Computed values

Pd2Te2SeS (space group #156), P3m1 ordering, 50% unlike pairs by PBE+D3(BJ) -> volume 20.5 Å³/atom
PbC11 (space group #187) by rev-vdW-DF2 -> volume 11.6 Å³/atom
TaMo3S7Te (space group Cm), -1.5% biaxial strain in the (100) plane by PBE+D3(BJ) -> energy relative to the unstrained cell 6.780 meV/atom, mean in-plane stress, positive in tension -3.808 GPa
CuAsSe2 (space group #160) by PBE (remark: doubtful: it includes the strain energy of another functional's geometry) -> energy of formation -0.02 eV/atom; vs experiment: CuAsSe2 (phase not stated): formation enthalpy = -73.8 kJ/mol (298 K, EMF)